SnBi$_{2}$Te$_{4}$, nanosheet
functional: HSE06@PBE
electron affinity (EA): 4.1 eV

Hf$_{4}$Se$_{3}$S$_{5}$, nanosheet, biaxially strained in plane by +2.4%
functional: RPBE
electron affinity (EA): 4.9 eV

BiSbTe$_{3}$, nanosheet, biaxially strained in plane by -3%
functional: GGA-PBEsol
electron affinity (EA): 3.8 eV

WMoSe$_{4}$, nanosheet, uniaxial strain ε$_{yy}$ = +1.5%, y in-plane and ⊥ shortest lattice vector
functional: WC
electron affinity (EA): 3.9 eV

BN, sheet
functional: HSE06@PBE
electron affinity (EA): 1.0 eV

Bi2SSeTe, 2D form
functional: HSE03
remark: doubtful
electron affinity (EA): 5.0 eV

Pb$_{3}$Ge$_{5}$S$_{3}$Se$_{5}$, nanosheet
functional: GGA-PBE
remark: doubtful
electron affinity (EA): 4.2 eV

Bi$_{2}$SeTe$_{2}$, nanosheet
functional: LDA
electron affinity (EA): 4.7 eV

Bi$_{4}$SSe$_{2}$Te$_{3}$, nanosheet
functional: HSE06@PBE
remark: doubtful
electron affinity (EA): 4.7 eV

WTe2, sheet
functional: HSE06@PBE
electron affinity (EA): 3.1 eV

BiSbSe$_{2}$Te, nanosheet
functional: GGA-PBEsol
electron affinity (EA): 4.8 eV

GaSe, sheet
functional: PW91
electron affinity (EA): 4.1 eV

WMoSeS$_{2}$Te, nanosheet, uniaxial strain ε$_{xx}$ = +1.6%, x ∥ shortest lattice vector
functional: GGA-PBE
remark: doubtful
electron affinity (EA): 4.4 eV

Bi4S3Te3, sheet
functional: HSE
electron affinity (EA): 4.9 eV

GeSe (germanium selenide), nanosheet
functional: GGA-PBEsol
electron affinity (EA): 3.4 eV

ZrNCl (zirconium nitride chloride), nanosheet, biaxially strained in plane by +2.4%
functional: GGA-PBEsol
electron affinity (EA): 5.0 eV

WMoS$_{3}$Se, nanosheet
functional: GGA-PBE
remark: doubtful
electron affinity (EA): 3.8 eV

InS (indium monosulfide), nanosheet, uniaxial strain ε$_{yy}$ = +3.2%, y in-plane and ⊥ shortest lattice vector
functional: HSE06+D3(BJ)-ATM
electron affinity (EA): 4.3 eV

InGaSe$_{2}$, nanosheet, biaxially strained in plane by +1.2%
functional: GGA-PBE
remark: doubtful
electron affinity (EA): 4.7 eV

CdCl2, sheet
functional: GGA-PBE
electron affinity (EA): 4.2 eV

SnTe (tin telluride), nanosheet, uniaxial strain ε$_{yy}$ = -0.75%, y in-plane and ⊥ shortest lattice vector
functional: GGA-PBEsol
remark: doubtful: the k-points may have missed a band edge, or a crossing of bands
electron affinity (EA): 3.4 eV

Ge$_{2}$SSe, nanosheet, biaxially strained in plane by +0.5%
functional: GGA-PBEsol
electron affinity (EA): 3.4 eV

InTe (indium monotelluride), nanosheet, lattice parameters set to InSe values
functional: LAK
electron affinity (EA): 3.5 eV

VOBr (vanadium(III) oxybromide), nanosheet
functional: LDA+U
electron affinity (EA): 4.9 eV

Sb$_{3}$InSe$_{2}$Te$_{4}$, nanosheet, uniaxial strain ε$_{yy}$ = +0.75%, y in-plane and ⊥ shortest lattice vector
functional: LDA
remark: doubtful
electron affinity (EA): 4.8 eV

TlGaTe$_{2}$ (thallium gallium telluride), nanosheet
functional: GGA-PBEsol
remark: doubtful
electron affinity (EA): 4.5 eV

BSb (boron antimonide), nanosheet, biaxially strained in plane by +2.4%
functional: r²SCAN
electron affinity (EA): 4.3 eV

Bi$_{3}$SbTe$_{6}$, nanosheet, uniaxially strained by +2.4% along a shortest lattice vector, transverse dimensions unchanged
functional: HSE06@PBE
electron affinity (EA): 4.5 eV

MnBiSbSe$_{4}$, nanosheet
functional: SCAN
electron affinity (EA): 4.7 eV

Sc4O3Se3, sheet
functional: GGA-PBE
electron affinity (EA): 4.7 eV

W2Mo2Se3STe4, sheet, +1.5% biaxial strain in its plane
functional: GGA-PBEsol
remark: doubtful
electron affinity (EA): 4.5 eV

HfSe$_{2}$ (hafnium diselenide), nanosheet, ΔL/L$_{0}$ = +2.4% along the in-plane direction orthogonal to a shortest lattice vector, other dimensions clamped
functional: HSE06@PBE
electron affinity (EA): 4.6 eV